Calculated properties

[DD-RSH-CAM] α-aluminium trifluoride (R-3c), Si_F center: nearest-neighbor Si-F distance (charge state +3) = 1.60 angstrom, Si off-site displacement, q = +3 = 0.98 angstrom, nearest-neighbor Si-F distance (charge state +2) = 1.65 angstrom, Si off-site displacement, q = +2 = 1.02 angstrom, nearest-neighbor Si-F distance (charge state +1) = 1.71 angstrom, Si off-site displacement, q = +1 = 0.91 angstrom
[DFT (r2SCAN)] sellaite (magnesium difluoride), Si_i center: nearest-neighbor Si-F distance (charge state +4) = 1.67 angstrom, nearest-neighbor Si-F distance (charge state +1) = 1.81 angstrom, nearest-neighbor Si-F distance (charge state 0) = 1.93 angstrom, nearest-neighbor Si-F distance (charge state -1) = 1.75 angstrom, nearest-neighbor Si-F distance (charge state -2) = 2.11 angstrom, nearest-neighbor Si-Mg distance (charge state -3) = 2.48 angstrom